Computed values

r2SCAN+rVV10 gives HfBa3S5 (I4/mcm) a calculated lowest direct energy gap with spin–orbit effects of 1.88 eV. r2SCAN gives Ga3FeSc8 (P6_3mc) a gallium 4p occupation number per atom of 2.9 and a band center ε_4p − EF of occupied Ga states of -1.81 eV. r2SCAN gives W2NbSi6 (C222) a Re εr at 633 nm wavelength of 25 and an ε2 at 633 nm of 21. r2SCAN predicts that Pt3Ni2Ta3 (Immm) has an electronic density of states at the Fermi level N(EF) of 0.80 per eV per atom. r2SCAN+rVV10 gives CeCsSeF2 (Cmcm) a transport spin polarisation of 100 %. r2SCAN gives Au6Ca2Ge (Fm-3m) a calculated band gap including spin-orbit coupling of 0.00 eV. r2SCAN+U shifted to the HSE06 gap gives Na2CrAsO7C (P2_1/m) an index of refraction along b at a wavelength of 589 nm of 1.62, a n (λ = 589 nm, E nearly ⊥ bc) of 1.66 and a RI at 589 nm (9° from the c axis) of 1.74. r2SCAN gives Zn3RuY4 (Pmmm) an interband part of Im ε(ω) at a photon energy of 3 eV of 12 and an interband part of Im ε(ω) at a photon energy of 5 eV of 6.8.